Computed values

Compound & Symmetry & Method & Calculated largest gap near E_F [eV] & Calculated occupied-unoccupied gap [eV] \\
\hline
Hf2Sn2S7Se & P3m1 & rev-vdW-DF2 & 0.593 & 0.593 \\